{"compound": "α-cristobalite SiO2(101) surface with 4.9 single silanol groups per nm²", "system": "band of the bend of SH bonded to Hf (mixed with the bend of OH bonded to Hf and Si; one mode per cell) at the reacting site after the step O-Hf(OMe)3* + H2S → O-Hf(OMe)2(SH)* + MeOH (earlier: Hf(OMe)4 monomer binds at O-H and loses OMe as MeOH), 1.6 nm² supercell", "method": "r2SCAN+rVV10", "remark": "not checked against measurements; the product may have lower forms; less sure, as it couples to atoms that were held", "infrared intensity (per cell, field normal to the surface) [km/mol]": 5.4}
{"compound": "vacuum-separated HfO2 (111) slab containing 5 cation planes and constructed from the nonpolar orthorhombic structure (space group Pbcn)", "system": "Miller indices referred to a 4.9 × 5.7 × 5.2 Å cell, under -1.5% biaxial strain, clean surfaces", "method": "r2SCAN+rVV10", "remark": "not checked against measurements; it may have no barrier to the lower form; only metastable", "surface energy (mean of both faces, relative to the equally strained crystal) [J/m2]": 1.8, "energy relative to the bulk monoclinic (P21/c) phase without strain [meV per cation]": 662.2, "energy above the lowest structure found for this film [meV per cation]": 114, "magnitude of the difference between its faces' vacuum levels [eV]": 0.14}
{"compound": "AlN", "system": "pair made of substitutional Ga on the Al site and substitutional Ge on the Al site, charge -1, atom: Ga with 4 N at 1.94 to 1.96 Å, part of the defect", "method": "r2SCAN ΔSCF", "remark": "such values missed their lab check, which had only other elements", "core-level Ga 2p binding-energy shift (relative to Ga on Al's site at charge 0) [eV]": -0.35, "initial-state part of the Ga 2p shift (relative to Ga on Al's site at charge 0) [eV]": -0.32, "final-state (screening) part of the Ga 2p shift (relative to Ga on Al's site at charge 0) [eV]": -0.03}
{"compound": "orthorhombic Pca2₁ ZrO2", "system": "(101) thin film, -1% biaxial misfit strain, collective polarization reversal with the roles of the polar and spacer layers interchanged", "method": "r2SCAN+rVV10", "remark": "this method missed its lab check; another path to the same state is lower; real films switch at far lower fields", "intrinsic coercive field from the path's steepest slope (forward) [MV/cm]": 10.7, "intrinsic coercive field from the path's steepest slope (backward) [MV/cm]": 10.8}